Computed values

Compound & Symmetry & Case & Method & Remark & Smallest-magnitude principal value of the ⁹¹Zr hyperfine tensor [MHz] & ⁹¹Zr principal hyperfine coupling constant of intermediate magnitude [MHz] & ⁹¹Zr hyperfine interaction tensor eigenvalue of greatest magnitude [MHz] \\
\hline
monoclinic ZrO2 & P21/c & interstitial Zr, charge -1, spin 1/2, about C1 symmetry, nucleus: Zr with 6 O at 2.13 to 2.48 Å and 2 Zr at 2.63 to 2.67 Å, part of the defect, 2.67 Å from the atom with the most spin & HSE06 & hardly checked against measurements for such a metal; much of the isotropic part may be the PAW potential's error; the isotropic part is numerically unsure by about 3 MHz; the orbital term is left out, and may be large; the isotropic part lacks core polarization & -47.4 & -56.5 & -135 \\